First-principles data

GeHfCSn (P3m1) / PET-OMAD-S (machine-learned potential) / lowest optical-branch frequency at the BZ center (negative for an imaginary mode): 59.75 cm^-1
indium monotelluride (InTe), 2D slab, same cell size and shape as InSe / GGA-PBE / lowest optical-branch frequency at the BZ center (negative for an imaginary mode): 29.62 cm^-1
TaCo6Ge6 (P6/mmm) / SevenNet-0 (machine-learned potential) / lowest optical-branch frequency at the BZ center (negative for an imaginary mode): -62.55 cm^-1
thortveitite-type indium germanate, +2% [010] uniaxial strain, lateral dimensions fixed / GGA-PBEsol / lowest optical-branch frequency at the BZ center (negative for an imaginary mode): -40.67 cm^-1 / mean electronic dielectric constant ε∞: 3.995 / static refractive index n(0) averaged over directions: 1.999
cubic In4As3P (P-43m, cubic), +0.8% (001) biaxial strain / PET-OMat-S (machine-learned potential) / lowest optical-branch frequency at the BZ center (negative for an imaginary mode): 54.30 cm^-1
CsBiO3 (Pm-3m) / BLYP / lowest optical-branch frequency at the BZ center (negative for an imaginary mode): 74.38 cm^-1
rhombohedral GaY3O6 (R3, rhombohedral) / MACE-MPA-0+D3(BJ) (machine-learned potential) / lowest optical-branch frequency at the BZ center (negative for an imaginary mode): 143.9 cm^-1
rhombohedral Sc2Sb2SeTe5 (R3m, rhombohedral) / SevenNet-0+D3(BJ) (machine-learned potential) / lowest optical-branch frequency at the BZ center (negative for an imaginary mode): 15.54 cm^-1
wurtzite AlN (P63mc), +2.4% uniaxial strain along [0001], other dimensions held / GGA-PBEsol / lowest optical-branch frequency at the BZ center (negative for an imaginary mode): 231.2 cm^-1 / mean electronic dielectric constant ε∞: 4.621 / static refractive index n(0) averaged over directions: 2.150 / optical birefringence (extraordinary minus ordinary): 0.062 [measured: unstrained AlN (P63mc): electronic permittivity 4.6, refractive index 2.11 (at 1550 nm, 300 K)]
trigonal Al2NP (P3m1, trigonal) / GGA-PBE / lowest optical-branch frequency at the BZ center (negative for an imaginary mode): 146.6 cm^-1
K2TaNbO6 (P4/mmm), -2.4% uniaxial strain along [001] / PET-OMat-S (machine-learned potential) / lowest optical-branch frequency at the BZ center (negative for an imaginary mode): -199.4 cm^-1
Si2GeSn (Pm), +4.5% biaxial strain in the (010) plane, other dimensions held / PET-MAD-S 1.6 (machine-learned potential) / lowest optical-branch frequency at the BZ center (negative for an imaginary mode): 57.54 cm^-1
H2FeO2, sheet, -0.5% biaxial strain in its plane / GGA-PBEsol / lowest optical-branch frequency at the BZ center (negative for an imaginary mode): 233.5 cm^-1
trigonal ZnMg2O3 (P-3m1, trigonal) / DFT-LDA / lowest optical-branch frequency at the BZ center (negative for an imaginary mode): 157.2 cm^-1
rhombohedral GaSc3YN5 (R3m, rhombohedral), same cell size and shape as YSc3InN5 / GGA-PBE / lowest optical-branch frequency at the BZ center (negative for an imaginary mode): 46.61 cm^-1
Ruddlesden-Popper barium orthostannate, -1.2% (001) biaxial strain / GGA-PBE / lowest optical-branch frequency at the BZ center (negative for an imaginary mode): 87.87 cm^-1
C54 titanium disilicide (Fddd, orthorhombic), under 3 GPa / PET-MAD-S 1.6 (machine-learned potential) / lowest optical-branch frequency at the BZ center (negative for an imaginary mode): 203.9 cm^-1
rorisite (CaFCl) (P4/nmm) / GGA-PBE / lowest optical-branch frequency at the BZ center (negative for an imaginary mode): 123.3 cm^-1 / mean electronic dielectric constant ε∞: 3.018 / static refractive index n(0) averaged over directions: 1.737 / optical birefringence (extraordinary minus ordinary): -0.032 [measured: refractive index 1.635 (rorisite, at 589 nm, along c)]
monoclinic CoPdTe2Se2 (P2/m, monoclinic) / PET-OMat-S (machine-learned potential) / lowest optical-branch frequency at the BZ center (negative for an imaginary mode): 89.24 cm^-1
CaF2-type cobalt disilicide / vdW-DF-cx / lowest optical-branch frequency at the BZ center (negative for an imaginary mode): 342.7 cm^-1
trigonal Fe3LaO6 (P3m1, trigonal) / MACE-MPA-0 (machine-learned potential) (remark: not the ground state; doubtful: it relaxed to a cell whose proportions differ from the given one's by over 8%) / lowest optical-branch frequency at the BZ center (negative for an imaginary mode): 48.69 cm^-1
tetragonal GeSn2 (I-4m2, tetragonal) / GGA-PBE / lowest optical-branch frequency at the BZ center (negative for an imaginary mode): 41.00 cm^-1
orthorhombic SnZrSr2O6 (Amm2, orthorhombic) / MACE-MPA-0 (machine-learned potential) / lowest optical-branch frequency at the BZ center (negative for an imaginary mode): 26.56 cm^-1
hexagonal Co5Pd (P-6m2, hexagonal) / EAM (force field) / lowest optical-branch frequency at the BZ center (negative for an imaginary mode): 58.80 cm^-1
KMgScN2 (P-4m2), +1.6% uniaxial strain along [001] / PBE+rVV10L / lowest optical-branch frequency at the BZ center (negative for an imaginary mode): 50.48 cm^-1
NiAs-type titanium monosulfide, +3% [11-20] uniaxial strain, lateral dimensions fixed / GGA-PBEsol / lowest optical-branch frequency at the BZ center (negative for an imaginary mode): 240.9 cm^-1
TaCr2 (P63/mmc) / SevenNet-l3i5 (machine-learned potential) / lowest optical-branch frequency at the BZ center (negative for an imaginary mode): 75.00 cm^-1
B2 RuAl (Pm-3m), +2% uniaxial strain along [111], other dimensions held / PET-OMAD-S (machine-learned potential) / lowest optical-branch frequency at the BZ center (negative for an imaginary mode): 287.2 cm^-1
orthorhombic InAl2N3 (Cmc2_1, orthorhombic) / MACE-MPA-0 (machine-learned potential) / lowest optical-branch frequency at the BZ center (negative for an imaginary mode): 121.6 cm^-1
trigonal ZrSn2S6 (P-3m1, trigonal), same cell size and shape as Sn2PtS6 / PBE+D3(BJ) / lowest optical-branch frequency at the BZ center (negative for an imaginary mode): 36.09 cm^-1
β-NiZn (Pm-3m), -1.2% uniaxial strain along [001] / GGA-PBE / lowest optical-branch frequency at the BZ center (negative for an imaginary mode): 233.5 cm^-1
hexagonal SiSn (P6_3mc, hexagonal), -0.5% (0001) biaxial strain / GFN1-xTB (tight binding) / lowest optical-branch frequency at the BZ center (negative for an imaginary mode): 24.51 cm^-1